Calculated properties

bare NiSi(010), in the setting Pnma, whose b is the shortest axis, surface Si atom (bonded to 4 Ni and Si, and to Si of the adsorbate; 0.1 Å above the adsorbate-free surface's top heavy atom) beside reacted Si2Cl6 (split into Cl4Si2 (on Ni and Si) and 2 × Cl (on Si)), coverage 0.89 per nm² by PBEsol ΔSCF on r2SCAN+rVV10 geometries (remark: its lab check passed, but had no case like this; the thin slab distorts; the surface is metastable, as it has a lower form; other products may be lower) → Fermi-referenced Si 2p3/2 XPS binding energy calibrated to a single measured peak 99.21 eV, ΔBE(Si 2p3/2) vs. the substrate peak -0.55 eV
lone copper adatom on Cu(111) by PBEsol (remark: the same calculation in r2SCAN+rVV10 missed its lab check on barriers) → lowest hopping diffusion barrier 0.059 eV
β-Si3N4(0001) functionalized with NH2 at 6.0/nm² and NH at 6.0/nm², loss peak (mostly the bend of NH bonded to two Si) in the infrared difference spectrum (after less before, reacting groups only, field normal to the surface, 20 cm-1 line width) of the step N-H* + MoF6 → N-MoF5* + HF, in-plane cell area of 1.5 nm² by r2SCAN+rVV10 (remark: not checked against measurements; the product may have lower forms) → loss of infrared intensity per cell, expressed as that of a single line of equal height 24 km/mol
gas-phase dipolar dissociation e⁻ + W(C2H4)(CO)4 → W(C2H4)(CO)3⁻ + CO⁺ + e⁻ by PBE0-D3(BJ)//ωB97X-D3(BJ) (remark: not checked against measurements) → reaction threshold energy from thermochemistry at 0 K 14.07 eV
the reaction cyclo[CH2CH2CH2CH2CHCH]* → cyclo[CH2CH2CH2CHCHCH]* + H* on Mo(111) by RPBE//rev-vdW-DF2 (remark: not checked against measurements) → reaction energy with each species adsorbed separately -0.32 eV
amorphous HfO2 with 6.7 OH per nm², reaction O-H* + HfCl4 → O-HfCl3* + HCl at a full inhibitor layer of butylphosphonic acid (bound by BuPO3H2 + OH* → PC4H10O3* + H2O; 3.3 per nm²), less one molecule per cell,, 1.19 nm² cell, gas at 10 Pa by transition-state theory on ωB97M-V//r2SCAN+rVV10 (remark: not checked against measurements; an unconfirmed saddle; one patch of a glass that a learned potential made; with estimated vibrations) → lg(r_net / s⁻¹) per site, competing pathways excluded, T = 150 °C 4.2, lg(r_net / s⁻¹) per site, competing pathways excluded, T = 250 °C 4.1, lg(r_net / s⁻¹) per site, competing pathways excluded, T = 350 °C 4.1
(110) 180° DW in the tetragonal phase of BaTiO3, at -3% biaxial strain perpendicular to the polar axis by HSE06 on r2SCAN+rVV10 geometries (remark: not checked against measurements) → σ_DW 41.8 mJ/m²
OH adsorbed on amorphous InGaZnO4 with 6.9 OH per nm², adsorbed as the whole molecule, 0.86 per square nanometre by r2SCAN+rVV10 (remark: one small patch, and a learned potential made the glass; the surface is metastable, as it has a lower form) → surface deformation energy 2.67 eV, adsorbate deformation energy 0.00 eV, interaction energy of the deformed adsorbate and surface -4.26 eV, dispersion component of the adsorption energy from the nonlocal correlation functional -0.23 eV, adsorption-induced change in zero-point energy 0.16 eV, highest harmonic vibrational frequency of the adsorbate 3806 cm^-1
aqueous Si(OH)3-NHBH2, before any attack on the bond shown by the dash by B3LYP-D4/C-PCM → internuclear distance of the scissile Si–N bond to the leaving group 1.727 angstrom
bare W(110), F atom (bonded to 2 W of the surface; one of 2 alike) of reacted F2 (split into 2 × F (on W)), coverage 0.88 per nm² by r2SCAN on r2SCAN+rVV10 geometries (remark: other products may be lower) → atoms-in-molecules (AIM) charge on F in the ground state -0.72 e, Bader atomic charge q(F) in the core-hole final state, hole charge counted -0.06 e, Bader electron gain ΔN of the adsorbate in response to core ionization (overestimates the transferred charge) 0.36
an isolated pair of neutral B and K atoms, lowest electronic state found, relative to the separate atoms by scalar-relativistic MP2 (remark: not checked against measurements) → V(r = 1.3 Å) 9.064 eV, V(r = 1.4 Å) 6.566 eV, V(r = 1.5 Å) 4.823 eV, V(r = 1.6 Å) 3.512 eV, V(r = 1.8 Å) 1.636 eV, V(r = 2 Å) 0.445 eV
Ir(111)-(2×2) with 0.25 ML of O in fcc sites, Ta atom (in Cl4Ta; bonded to 4 Cl, and to O and 2 Ir of the surface) of reacted TaCl5 (split into Cl4Ta (on Ir and O) and Cl (on Ir)), adsorption density 0.98 nm⁻² by PBEsol ΔSCF on r2SCAN+rVV10 geometries (remark: not checked against measurements; other products may be lower; less sure for a transition metal in a compound) → Ta 4f7/2 CLS relative to Ta coordinated to 5 Cl in an isolated TaCl5 molecule, with the pre-adsorption surface work function added -3.47 eV
the reaction Rh(acac)(cod)(g) → Rh(s) + CH2CO(g) + 5 C2H2(g) + CO(g) + 7/2 H2(g), acac: acetylacetonate, cod: 1,5-cyclooctadiene by ωB97M-V with measured sublimation enthalpies (remark: this method missed its lab check) → reaction enthalpy at 298 K 13.20 eV
vacancy-compensated B-doped Pca2₁ HfO2, B on 6.25% of cation sites and vacancies on 1.56% of O sites, stress-free, Hf30B2O63 SQS supercell, one configuration by HSE06 (remark: not checked against measurements) → a 5.237 angstrom, lattice constant b 5.065 angstrom, c-axis lattice parameter 5.042 angstrom
gas-phase dissociation c-C4H2F6 → C4HF6 (SMILES FC1(F)[CH]C(F)(F)C1(F)F) + H, parent molecule: 1,1,2,2,3,3-hexafluorocyclobutane by ωB97M-V//ωB97X-D3(BJ) (remark: not checked against measurements) → bond dissociation energy D_0 4.43 eV
monoclinic As2Se3, bromine atom occupying a selenium lattice site, 4e Wyckoff site, 2 As neighbours, mean distance 2.43 Å by HSE06 (remark: this method missed its lab check) → maximum stable charge state, q_max 1 e, lower end of the stable charge-state range -1 e